## trimanganese silicide (Mn3Si) (Pm-3n)
PBEsol results
density: 7.52 g/cm³
energy above competing phases: 53 meV/atom
states at Fermi level: 1.39 per eV per atom
experiment: Mn3Si (cubic, Fm-3m): density 6.6 g/cm³

## Cr5Al2Si (I4/mcm)
r2SCAN results
bulk modulus: 86 GPa